* SiSn in Cm, at 6 gigapascals: PBEsol+D3(BJ) volume 24.1 A^3/atom
* Ga5P2As3 in Cm, at 6 GPa: PBEsol volume 20.2 A^3/atom
* LaTi2AlC in P4/mmm: HSE06 (remark: doubtful: the cells may be in different spin or electronic states, so their differences needn't come from the stated change; without LO-TO splitting) highest optical phonon frequency at Γ 580 cm⁻¹
* Ni2SnSb in P-6m2, -1.2% biaxial strain in the (0001) plane: MACE-MPA-0 (machine-learned potential) strain energy per atom 3.262 meV/atom, avg. in-plane stress (+ = tension) -2.486 GPa